Calculated properties

r2SCAN ΔSCF on r2SCAN+rVV10 geometries predicts that a surface Ni atom (bonded to 4 Si, and to Ge of the adsorbate; 0.1 Å above the adsorbate-free surface's top heavy atom) beside reacted GeCl4 (split into Cl3Ge (on Ni and Si) and Cl (on Si)) on bare Pnma-NiSi(010) (shortest cell edge along b) (surface coverage 0.89 nm⁻²) (remark: its lab check passed, but had no case like this; the thin slab distorts; the surface is metastable, as it has a lower form; its calibration, in a metal, may not carry over; other products may be lower) has a core-level Ni 2p3/2 binding energy (from the Fermi level, calibrated to one measured line) of 853.40 eV.

r2SCAN ΔSCF on r2SCAN+rVV10 geometries gives a surface Ni atom (bonded to 6 Al and 4 Ni, and to Se of the adsorbate; level with the adsorbate-free surface's top heavy atom) beside intact adsorbed H2Se on bare NiAl(110) (coverage 1.08 per nm²) (remark: its lab check passed, but had no case like this; at best metastable, as a reacted form is lower) a core-level Ni 2p3/2 binding energy (from the Fermi level, calibrated to one measured line) of 852.74 eV, a core-level Ni 2p3/2 binding-energy shift (relative to the substrate's own line) of -0.13 eV, an initial-state part of the Ni 2p3/2 shift (relative to the substrate's own line) of 0.00 eV and a final-state (screening) part of the Ni 2p3/2 shift (relative to the substrate's own line) of -0.13 eV.